Q: What does PET-OMat-S (machine-learned potential) give for B5P2Bi2Sb in No. 160 (-2.4% biaxial strain in the (11-20) plane)?
A: The strain energy Es is 15.21 meV/atom and the average of the two in-plane principal stresses (tension taken as positive) is -6.298 GPa.

Task: estimate the PET-OMat-S (machine-learned potential) result for MnRh5Cu2 in No. 139 (-0.8% biaxial strain in the (100) plane).
Answer: strain energy Es 1.436 meV/atom and average of the two in-plane principal stresses (tension taken as positive) -2.154 GPa

Q: What does MACE-MPA-0 (machine-learned potential) give for Rh5Co in No. 164 (-0.5% biaxial strain in the (0001) plane)?
A: The strain energy Es is 1.268 meV/atom and the average of the two in-plane principal stresses (tension taken as positive) is -2.975 GPa.

Task: estimate the DFT (PBEsol) result for CuMoO4-III in No. 2 (+1% biaxial strain in the (001) plane) (remark: doubtful).
Answer: strain energy Es 0.946 meV/atom and average of the two in-plane principal stresses (tension taken as positive) 1.995 GPa